Computed values

aqueous-phase [ZrCl2(OH)3(H2O)]− (octahedrally coordinated, singlet spin state) was studied in ωB97M-V/SMD//B3LYP-D4 with no outer waters, where its minimum zirconium–chlorine Wiberg bond index equals 0.55, its largest Wiberg index of any bond between zirconium and chlorine equals 0.56, its smallest Wiberg bond order among the Zr–OH bonds equals 0.80, its greatest Wiberg bond index from Zr to a hydroxido ligand equals 0.86 and its Wiberg bond order between Zr and coordinated water equals 0.27.